Calculated properties

compound; system; theory; remark; quadrupole coupling C_Q of ¹⁷O [MHz]; field-gradient asymmetry η
amorphous InGaZnO4 with a low mass density of 5.24 g cm⁻³; O atom (bonded to 1 In and 2 Zn at 1.85 to 2.04 Å), sample 4, generated by quenching, no defect introduced; DFT-r2SCAN; "such values missed their lab check; a learned potential made the glass"; 4.35; 0.41